DFT results

Task: estimate the r²SCAN ΔSCF on r²SCAN+rVV10 geometries result for a surface Ta atom (bonded to 5 N, and to Cl of the adsorbate; 0.7 Å below the adsorbate-free surface's top heavy atom) beside intact adsorbed SiMe3Cl on clean cubic TaN(100) in a distorted geometry (θ = 0.65 nm⁻²) (remark: its lab check passed, but had no case like this; the thin slab distorts; the surface is metastable, as it has a lower form; the slab is probably too thin, so it may be 0.4 eV off; at best metastable, as a reacted form is lower).
Answer: ΔBE(Ta 4f7/2) vs. the substrate peak -0.04 eV, Ta 4f7/2 CLS in the initial-state approximation, relative to the substrate peak -0.13 eV and Ta 4f7/2 core-level shift from the substrate line (final-state part only) 0.09 eV